formula; space group; functional; remark; average Fermi velocity [10⁵ m/s]
tetragonal Mg2ScCu; P4mm; DFT (PBEsol); doubtful; 5.327